At the SG4 level, a (112̄0) slab of Pb₂S₂SnTe (P3̄m1) (4.3 Å thick film) shows a conduction band minimum below the vacuum level of 3.19 eV.

According to r2SCAN meta-GGA, a (001) slab of distrontium silicate (Fddd) (16.1 Å thick film) has a conduction band minimum below the vacuum level of 1.89 eV.

According to DFT (PBEsol), a (112̄0) slab of LiNaO₂ (P6₃/mmc) (4.9 Å thick film) has a conduction band minimum below the vacuum level of 1.89 eV.

At the HSE06 hybrid DFT level, In-site Al (site 1 of 2) in a sheet of indium sesquitelluride (on 1 of 14 sublattice sites) shows a conduction band minimum below the vacuum level of 3.67 eV.

At the DFT (PBEsol) level, the (001) surface of SrGeSe3 (C2/m) (9.4 Å film) shows a conduction band minimum below the vacuum level of 3.56 eV.

At the DFT (PBEsol) level, a (100) film of Na4InBr5 (about 14 Å thick ({310} on the underlying cubic axes), with K for the outermost Na) shows a conduction band minimum below the vacuum level of 1.50 eV.

At the r2SCAN+rVV10 level, a sheet of Ca2MnI6 (P-31m) (1 layer) shows a conduction band minimum below the vacuum level of 3.45 eV.

According to HSEsol, a (101̄0) slab of GaLiO₆Pb₂ (P3̄1m) (9.3 Å thick film) has a conduction band minimum below the vacuum level of 5.79 eV.